DFT results

crystal & space group & case & functional & remark & result \\
\hline
LaTeCl & P4/nmm & - & r2SCAN & - & lowest optical phonon at the zone centre (negative if imaginary) 62.74 cm⁻¹; mean lattice thermal conductivity at 300 K 3.428 W/(m K); lattice thermal conductivity across the c axis at 300 K 3.708 W/(m K); lattice thermal conductivity along the c axis at 300 K 2.867 W/(m K); mean lattice thermal conductivity at 300 K with a single isotope of each element 3.488 W/(m K) \\
CaPbSe2 & P4/mmm & on the lattice of SrPbSe2 & r2SCAN & - & lowest optical phonon at the zone centre (negative if imaginary) 20.79 cm⁻¹ \\
Ba2GeO4 & I4/mmm & +2% uniaxial strain along [001] & PBEsol & - & lowest optical phonon at the zone centre (negative if imaginary) 100.1 cm⁻¹ \\
Ba4N2HI & R-3m & - & r2SCAN & - & lowest optical phonon at the zone centre (negative if imaginary) 24.59 cm⁻¹; mean electronic relative permittivity 5.684; long-wavelength refractive index (mean over directions) 2.384 \\
CaCdCu4O6 & Pmm2 & -3% biaxial strain in the (100) plane & PET-OMAD-S (machine-learned potential) & - & lowest optical phonon at the zone centre (negative if imaginary) 75.61 cm⁻¹ \\
cubic MgZrF6 & - & - & PBEsol & - & lowest optical phonon at the zone centre (negative if imaginary) 23.81 cm⁻¹ \\
Sc3Au2Rh & P4/mmm & - & PBEsol & - & lowest optical phonon at the zone centre (negative if imaginary) 53.23 cm⁻¹; resistivity from phonons at 300 K (in the basal plane) 18.93 μΩ cm; resistivity from phonons at 300 K (along c) 29.32 μΩ cm; electron-phonon coupling constant λ 0.492; electrons' mean free path at 300 K 5.093 nm \\
NaLi3Be2S4 & Cm & - & HSE06 & - & lowest optical phonon at the zone centre (negative if imaginary) 51.26 cm⁻¹ \\
B2PSb & R3m & +2% uniaxial strain along [11-20] & r2SCAN & - & lowest optical phonon at the zone centre (negative if imaginary) 86.35 cm⁻¹ \\
Ti3Ir2NiGa2Al & Amm2 & - & SevenNet-0 (machine-learned potential) & - & lowest optical phonon at the zone centre (negative if imaginary) 58.82 cm⁻¹ \\
La2PtO2 & I4/mmm & - & SevenNet-l3i5 (machine-learned potential) & - & lowest optical phonon at the zone centre (negative if imaginary) 22.85 cm⁻¹ \\
Sc2Cu2S2TeSe & Cm & - & PBEsol & - & lowest optical phonon at the zone centre (negative if imaginary) 70.06 cm⁻¹ \\
Ni8Al3B & P422 & - & HSE06 & - & lowest optical phonon at the zone centre (negative if imaginary) 73.95 cm⁻¹ \\
ScNi2Si & P6_3/mmc & - & PBEsol & - & lowest optical phonon at the zone centre (negative if imaginary) 119.1 cm⁻¹; resistivity from phonons at 300 K (in the basal plane) 10.68 μΩ cm; resistivity from phonons at 300 K (along c) 33.45 μΩ cm; electron-phonon coupling constant λ 0.276; electrons' mean free path at 300 K 8.632 nm \\
BaLaRh2Ge2 & P4mm & - & PBEsol & - & lowest optical phonon at the zone centre (negative if imaginary) 83.51 cm⁻¹; resistivity from phonons at 300 K (in the basal plane) 52.84 μΩ cm; resistivity from phonons at 300 K (along c) 81.14 μΩ cm; electron-phonon coupling constant λ 0.287; electrons' mean free path at 300 K 5.744 nm \\
Ba2SnPbO6 & C2/m & +2% uniaxial strain along [100] & r2SCAN & - & lowest optical phonon at the zone centre (negative if imaginary) -33.58 cm⁻¹ \\
CdZn6S7 & R3m & +5.4% shear strain between [11-20] and [0001] & Stillinger-Weber (force field) & - & lowest optical phonon at the zone centre (negative if imaginary) 33.21 cm⁻¹ \\
LiCu3SSe & P3m1 & - & r2SCAN & doubtful: two programs disagree under PBEsol & lowest optical phonon at the zone centre (negative if imaginary) -100.2 cm⁻¹ \\
InGeSbTe3 & P3m1 & - & PBEsol & - & lowest optical phonon at the zone centre (negative if imaginary) 49.59 cm⁻¹ \\
cubic CsCdCl3 & Pm-3m & +1.5% biaxial strain in the (001) plane & SevenNet-0+D3(BJ) (machine-learned potential) & - & lowest optical phonon at the zone centre (negative if imaginary) 41.77 cm⁻¹ \\
Ca4Ir2Pt2C3N & Fmmm & on the lattice of Sr4Ir2Pt2C3N & PET-OMat-S (machine-learned potential) & - & lowest optical phonon at the zone centre (negative if imaginary) -60.45 cm⁻¹ \\
WOF4 & I4 & - & rVV10 & - & lowest optical phonon at the zone centre (negative if imaginary) 102.0 cm⁻¹ \\
Ba2TiOS3 & Immm & on the lattice of Ba2HfOS3 & r2SCAN & - & lowest optical phonon at the zone centre (negative if imaginary) -515.0 cm⁻¹ \\
Hf2Ti2O & P4/mmm & - & PBEsol & - & lowest optical phonon at the zone centre (negative if imaginary) 126.8 cm⁻¹ \\